DFT results

Crystal; Case; Method; Remark; ¹⁷O quadrupole coupling C_Q (eQV_zz/h) [MHz]
low-density amorphous InGaZnO4 (5.24 g/cm³); "O atom (bonded to 3 In and 1 Zn; 3.42 Å from the defect) at an O vacancy holding two H (charge +2; as one H on metal and a hydroxyl; the missing O was bonded to 2 Ga and 1 Zn; nearest metals Ga at 1.8 Å, Zn at 2.0 Å, Ga at 2.7 Å, Zn at 3.1 Å and Zn at 3.6 Å)"; HSE06 on r2SCAN geometries; "such values missed their lab check; a learned potential made the glass"; 2.46